First-principles data

compound; space group; theory; result
CdGaBO4; I-4; r2SCAN; volume 11.7 Å³/atom
CsLaO2; P63/mmc, No. 194; r2SCAN; "mean Bader basin volume (Cs) 31.6 Å³; mean Bader basin volume (La) 19.5 Å³; mean Bader basin volume (O) 16.7 Å³"